formula, space group, system, method, remark, result
Al5Si, "P31m, #157", "Ge atom occupying a Si lattice site, site fraction 1/12", r²SCAN, "doubtful: the k-mesh, or the interpolation on it, may be too coarse", a 4.889 Å; c-axis lattice parameter 4.535 Å
Mn3Ni (100), "I4/mmm, #139", slab thickness = 7.0 Å, PBEsol, doubtful, workfunction 4.66 eV
Ge11Si, "P-4m2, #115", "neutral Cu interstitial defect, calculated in a cell of 24 atoms", r²SCAN, -, displacement d_max of the most displaced host atom 0.071 Å
Mn, R-3m, "(10-11) surface, 10.6 Å film", optPBE-vdW, doubtful, density of electronic states g(E) within roughly 0.2 eV on either side of the Fermi level 1.342 states/eV per atom; DOS spin polarization near EF -3.93 %; largest single-site spin moment (m_max) 1.870 μB
CaIr2Al9, "P6/mmm, #191", -, PBEsol, -, density of electronic states g(E) within roughly 0.4 eV on either side of the Fermi level 0.218 states/eV per atom; Hill shear modulus 49.64 GPa; Young's modulus (Voigt–Reuss–Hill average) 125.3 GPa; elastic tensor component C11 174.8 GPa; elastic tensor component C12 84.45 GPa; elastic tensor component C13 50.03 GPa
TiHf5C5N, "P2/m, #10", "neutral N self-interstitial, 24-atom cell, chemical potentials of the pure elements", HSE06, doubtful: it includes the strain energy of another functional's geometry, formation energy 3.42 eV
Mo3VS3Te5, "P1, #1", "Ta atom occupying a Mo lattice site (site 1 of 3), site fraction 1/6", optB88-vdW, doubtful: it includes the strain energy of another functional's geometry, substitution energy -1.04 eV
SnBiSbTe4, -, "Pb atom occupying a Bi lattice site in a sheet, site fraction 1/4", HSE06, -, theoretical maximum gap around the Fermi energy 0.938 eV; theoretical energy gap between occupied and unoccupied states 0.000 eV
Ca2MnO4, "Pbam, #55", -, HSE06, -, cell volume per atom 11.7 Å^3/atom
HfTa3C2, "P-3m1, #164", "Y atom occupying a Hf lattice site, site fraction 1/6", PBEsol, -, density of electronic states g(E) within roughly 0.4 eV on either side of the Fermi level 0.558 states/eV per atom
orthorhombic Cu2ZnSiS4, -, "Pd atom occupying a Zn lattice site, site fraction 1/4", PET-OMat-S (machine-learned potential), -, substitution energy 1.71 eV
FeZrBr6, C2/m, "Te substituting for Br (site 2 of 2), 1 in 24", rVV10, -, net μ_spin per cell 1 μB
Ge2PtS2Te2, -, "neutral Ge on the Pt site in a sheet, calculated in a cell of 35 atoms", r²SCAN, -, E_vac − E_CBM 5.16 eV
KGeF2Cl (010), "P2_1/m, #11", slab thickness = 5.9 Å, PBEsol, -, E_surf 0.13 J/m2
La12Y3In, "P4/mmm, #123", "neutral missing La atom (site 1 of 5), calculated in a cell of 32 atoms", r²SCAN, -, mean outward relaxation of the nearest neighbours around the defect -0.064 Å
Sc5Pd2As, "Fmmm, #69", "neutral Sc self-interstitial, 32-atom cell, chemical potentials of the pure elements", PET-OMAD-S (machine-learned potential), -, formation energy 2.77 eV
FeRh2Al3, P4/mmm, "(110) surface, 4.1 Å film", HSE06, -, theoretical bandgap energy 0.00 eV
CoPd8, "I4/mmm, #139", -, MACE-MPA-0 (machine-learned potential), -, cell volume per atom 15.0 Å^3/atom
Sr2Rh4ZnSn3, "P-4m2, #115", -, LAK, -, density of electronic states g(E) within roughly 0.4 eV on either side of the Fermi level 0.434 states/eV per atom
Mo4Cr2S4AsSe7, "Pm, #6", pair in the close arrangement, rVV10, doubtful, net μ_spin per cell 0.180 μB; largest single-site spin moment (m_max) 1.381 μB
TiSiC2 (11-20), "R3m, #160", slab thickness = 4.8 Å, HSE06, -, theoretical bandgap energy 0.35 eV
GaAl2N3, "C2/m, #12", "C atom occupying a N lattice site (site 1 of 4), site fraction 1/18", PBEsol, -, substitution energy 4.14 eV
Co3PdNi2, "P-6m2, #187", -, PET-OMat-S (machine-learned potential), without LO-TO splitting, highest Γ-point phonon frequency 282 1/cm
ZnInGeAs3 (010), "Cm, #8", slab thickness = 4.1 Å, SOGGA, -, E_vac − E_CBM 3.81 eV